Simulation summary

[DFT-r2SCAN] beta-Ga2O3 in C2/m, P_i center, charge +5: shortest P–O interatomic distance = 1.52 angstrom, phosphorus–oxygen separation for the 2nd to 3rd closest neighbouring oxygen atoms = 1.55 angstrom, 4th shortest P–O interatomic distance = 1.56 angstrom